First-principles data

formula  symmetry  case  functional  calculated E_gap [eV]
Ca3Pd4Sn2(0 1 0) surface  C2/m  9.0 Å slab  r2SCAN+SOC  0.00
Ba3Sr4  I4/mmm  (101) surface, 4.7 Å film  HSE06  0.00